Calculated properties

CH3C(O)2CHC(CH3)O adsorbed on Mo(321) was studied in rev-vdW-DF2 (remark: some starts fell apart, so it may be short-lived), where its d_min(O–Mo), adsorbate O to surface Mo equals 2.09 Å, its longest intra-adsorbate C-C bond length equals 1.52 Å and its longest carbon-oxygen bond length in the adsorbate equals 1.46 Å.